Task: estimate the GGA-PBEsol result for CaPbHf2O6 in Imm2 (+3% biaxial strain in the (100) plane, other dimensions held).
Answer: lowest optical phonon frequency at Γ (imaginary shown as negative) -57.37 cm⁻¹, ⟨ε_∞⟩ 5.430 and isotropically averaged refractive index n(λ → ∞) 2.330

Task: estimate the EAM (force field) result for Ti4Mo in C2/m.
Answer: lowest optical phonon frequency at Γ (imaginary shown as negative) 98.10 cm⁻¹

Task: estimate the HSE06 result for Fr2CuCl5 in P4/mmm.
Answer: lowest optical phonon frequency at Γ (imaginary shown as negative) 34.90 cm⁻¹

Task: estimate the r²SCAN result for Be2Mg2SeTe3 in R3m.
Answer: lowest optical phonon frequency at Γ (imaginary shown as negative) 31.44 cm⁻¹, ⟨ε_∞⟩ 5.677, isotropically averaged refractive index n(λ → ∞) 2.383 and birefringence Δn (n_e − n_o) -0.040

Task: estimate the r²SCAN result for AgNaSe4Y2 in P2/m (at 4 GPa).
Answer: lowest optical phonon frequency at Γ (imaginary shown as negative) 33.91 cm⁻¹, ⟨ε_∞⟩ 6.789 and isotropically averaged refractive index n(λ → ∞) 2.606

Q: What does PET-MAD-S 1.6 (machine-learned potential) give for PbPt4 in I4/m?
A: The lowest optical phonon frequency at Γ (imaginary shown as negative) is 72.46 cm⁻¹.

Q: What does MACE-MPA-0+D3(BJ) (machine-learned potential) give for GeTe4Zn2 in I-42m (+1.5% uniaxial strain along [100])?
A: The lowest optical phonon frequency at Γ (imaginary shown as negative) is 51.84 cm⁻¹.

Task: estimate the GGA-PBEsol result for I5Na4Tl in Immm.
Answer: lowest optical phonon frequency at Γ (imaginary shown as negative) 24.04 cm⁻¹, ⟨ε_∞⟩ 4.082 and isotropically averaged refractive index n(λ → ∞) 2.020

Task: estimate the SevenNet-l3i5 (machine-learned potential) result for Na2Te5 in C2/m.
Answer: lowest optical phonon frequency at Γ (imaginary shown as negative) -32.97 cm⁻¹

Task: estimate the r2SCAN+D3(BJ) result for HfPt3S8 in P-3m1 (+1.5% biaxial strain in the (0001) plane).
Answer: lowest optical phonon frequency at Γ (imaginary shown as negative) 22.05 cm⁻¹

Task: estimate the r²SCAN result for CdMg2S4Zn in R3m.
Answer: lowest optical phonon frequency at Γ (imaginary shown as negative) 69.24 cm⁻¹, ⟨ε_∞⟩ 6.334 and isotropically averaged refractive index n(λ → ∞) 2.517

Q: What does HSE06 give for BaCaSe4Sr2 in P2/m (-3% uniaxial strain along [100], other dimensions held)?
A: The lowest optical phonon frequency at Γ (imaginary shown as negative) is 62.60 cm⁻¹.

Task: estimate the GGA-PBEsol result for Au2InSb in Pm (+0.75% uniaxial strain along [010]).
Answer: lowest optical phonon frequency at Γ (imaginary shown as negative) 38.89 cm⁻¹

Q: What does r²SCAN give for Al3Ir2PdTi3 in P-62m?
A: The lowest optical phonon frequency at Γ (imaginary shown as negative) is 96.32 cm⁻¹.

Q: What does GGA-PBEsol give for AlCu2O4Sc in P-3m1?
A: The lowest optical phonon frequency at Γ (imaginary shown as negative) is 60.04 cm⁻¹, the ⟨ε_∞⟩ is 5.958, the in-plane (⊥ c) lattice thermal conductivity at 300 K is 11.28 W/(m·K), the isotropically averaged refractive index n(λ → ∞) is 2.441 and the birefringence Δn (n_e − n_o) is -0.253.

Q: What does PET-OMat-S (machine-learned potential) give for Mg5PdZn in P4/mmm?
A: The lowest optical phonon frequency at Γ (imaginary shown as negative) is 96.76 cm⁻¹.

Q: What does r²SCAN give for Cl5InK2 in C2?
A: The lowest optical phonon frequency at Γ (imaginary shown as negative) is 53.76 cm⁻¹.

Task: estimate the GGA-PBEsol result for Bi2CdSi in I-42d (+1% uniaxial strain along [100]).
Answer: lowest optical phonon frequency at Γ (imaginary shown as negative) 11.35 cm⁻¹

Task: estimate the HSE06 result for CoCsO2 in P4/nmm (remark: not the ground state; doubtful: two programs disagree under PBEsol).
Answer: lowest optical phonon frequency at Γ (imaginary shown as negative) 49.96 cm⁻¹

Task: estimate the PET-OMAD-S (machine-learned potential) result for Mg2Y3Zn in P-3m1.
Answer: lowest optical phonon frequency at Γ (imaginary shown as negative) 69.41 cm⁻¹

Task: estimate the GGA-PBEsol result for CaCrMnP2 in I-4m2 (-3% biaxial strain in the (100) plane).
Answer: lowest optical phonon frequency at Γ (imaginary shown as negative) 210.9 cm⁻¹

Task: estimate the GGA-PBEsol result for Li3Sn in Fm-3m (at 3 GPa).
Answer: lowest optical phonon frequency at Γ (imaginary shown as negative) 242.5 cm⁻¹

Task: estimate the GGA-PBEsol result for Be2HgS4Zn in P-42m (-1% biaxial strain in the (001) plane).
Answer: lowest optical phonon frequency at Γ (imaginary shown as negative) 66.11 cm⁻¹, ⟨ε_∞⟩ 6.645, isotropically averaged refractive index n(λ → ∞) 2.578 and birefringence Δn (n_e − n_o) 0.085

Task: estimate the r²SCAN result for δ-Ga2O3 (at 6 GPa).
Answer: lowest optical phonon frequency at Γ (imaginary shown as negative) 149.1 cm⁻¹, ⟨ε_∞⟩ 3.861, isotropically averaged refractive index n(λ → ∞) 1.965 and birefringence Δn (n_e − n_o) 0.000
Experimentally, Ga2O3 (β, C2/m) at ambient pressure has an electronic permittivity of 3.6 and a refractive index of 1.95 (at 589 nm).